Crystal  Symmetry  System  Theory  Result  lab value
LaYAl₂O₆  #123  -  PBE  lattice constant a 3.768 Å; lattice constant c 7.534 Å; density 5.865 g/cm³; mean distance to the nearest neighbour 2.028 Å  -
AgAlSSe  Cc  -0.75% biaxial strain in the (010) plane  PBE  lattice constant a 8.254 Å; lattice constant b 8.388 Å; lattice constant c 6.701 Å; density 4.406 g/cm³; mean distance to the nearest neighbour 2.379 Å; shortest distance from Ag to its first shell of neighbours 2.549 Å  -
FePtPdNi  Pmmm  -  PBE  lattice constant a 3.668 Å; lattice constant b 3.845 Å; lattice constant c 3.871 Å; density 12.65 g/cm³; mean distance to the nearest neighbour 2.657 Å  -
Mg₄MnO₅  #139  +2% biaxial strain parallel to (001)  PBEsol  lattice constant a 3.054 Å; lattice constant c 21.09 Å; density 3.919 g/cm³; mean distance to the nearest neighbour 2.090 Å; shortest distance from Mn to its first shell of neighbours 2.160 Å; longest distance from Mn to its first shell of neighbours 2.172 Å  -
ordered Fe₂As₀.₅P₀.₅  #99  +2.4% biaxial strain parallel to (001)  PBEsol  lattice constant a 3.575 Å; lattice constant c 5.586 Å; density 7.660 g/cm³; mean distance to the nearest neighbour 2.254 Å; shortest distance from Fe to its first shell of neighbours 2.231 Å; longest distance from Fe to its first shell of neighbours 2.695 Å  -
ordered Sc₀.₅Ga₀.₅N  #166  -  PBEsol  lattice constant a 3.105 Å; lattice constant c 14.75 Å; density 5.771 g/cm³; mean distance to the nearest neighbour 2.162 Å; shortest distance from Ga to another atom 2.149 Å  -
RhCuAl4  I422  -2% uniaxial strain along [110]  PBE  lattice constant a 6.004 Å; lattice constant c 5.085 Å; density 4.972 g/cm³; mean distance to the nearest neighbour 2.567 Å; shortest distance from Rh to its first shell of neighbours 2.543 Å; longest distance from Rh to its first shell of neighbours 2.597 Å  -
kalsilite (KAlSiO₄)  #173  +2% biaxial strain parallel to (0001)  PBEsol  lattice constant a 5.261 Å; lattice constant c 8.757 Å; density 2.502 g/cm³; mean distance to the nearest neighbour 1.841 Å; shortest distance from O to its first shell of neighbours 1.625 Å; longest distance from O to its first shell of neighbours 1.757 Å  unstrained KAlSiO4 (kalsilite, P63): a = 5.1, c = 8.7 Å; unstrained KAlSiO4 (kalsilite, hexagonal, P63): density = 2.61 g/cm³ (specific gravity of mineral)
YSc₂AlN₄  #119  -  PBEsol  lattice constant a 4.544 Å; lattice constant c 8.903 Å; density 4.731 g/cm³; mean distance to the nearest neighbour 2.175 Å; shortest distance from Sc to its first shell of neighbours 2.155 Å; longest distance from Sc to its first shell of neighbours 2.321 Å  -
WMo  Pmmm  -1.5% biaxial strain in the (100) plane  PBEsol  lattice constant a 3.177 Å; lattice constant b 4.380 Å; lattice constant c 8.764 Å; density 15.24 g/cm³; mean distance to the nearest neighbour 2.705 Å; shortest distance from W to its first shell of neighbours 2.704 Å  -
3C-silicon carbide  -  -  PBE  lattice constant a 4.389 Å; density 3.151 g/cm³; mean distance to the nearest neighbour 1.900 Å  a = 4.36 Å (β, cubic, 300 K), density = 3.2 g/cm³ (3C, 300 K)
Ga5AlP5As  Cm  at 1.5 GPa  LDA  lattice constant a 12.88 Å; lattice constant b 3.808 Å; lattice constant c 10.84 Å; density 4.207 g/cm³; mean distance to the nearest neighbour 2.285 Å; shortest distance from As to its first shell of neighbours 2.311 Å  -
L12 MnNi₃  -  uniaxial [111] strain of +2%  PBE  lattice constant a 3.581 Å; density 8.355 g/cm³; mean distance to the nearest neighbour 2.512 Å; shortest distance from Mn to its first shell of neighbours 2.512 Å; longest distance from Mn to its first shell of neighbours 2.552 Å; mean transverse strain -0.359 %  unstrained MnNi3 (cP4, Pm-3m): a = 3.58 Å
ordered W₀.₂₅Mo₀.₇₅Te₂  #25  uniaxial [100] strain of +2%  rev-vdW-DF2  lattice constant a 3.605 Å; lattice constant b 14.01 Å; lattice constant c 6.096 Å; density 8.048 g/cm³; mean distance to the nearest neighbour 2.728 Å; shortest distance from Te to its first shell of neighbours 2.727 Å  -
K2NiF4-type distrontium ruthenate  -  +1.6% biaxial strain parallel to (001)  PBE  lattice constant a 3.943 Å; lattice constant c 12.73 Å; density 5.708 g/cm³; mean distance to the nearest neighbour 2.132 Å; shortest distance from Sr to its first shell of neighbours 2.433 Å; longest distance from Sr to its first shell of neighbours 2.796 Å  unstrained Sr2RuO4 (K2NiF4 type, I4/mmm): a = 3.87, c = 12.74 Å, density = 5.911 g/cm³
rock salt indium(III) nitride  #225  at 6 GPa  PBEsol  lattice constant a 4.593 Å; density 8.829 g/cm³; mean distance to the nearest neighbour 2.297 Å; shortest distance from N to its first shell of neighbours 2.297 Å; longest distance from N to its first shell of neighbours 2.297 Å; change in volume -3.034 %  InN (wurtzite, P63mc) at ambient pressure: density = 6810 kg/m³ (300 K)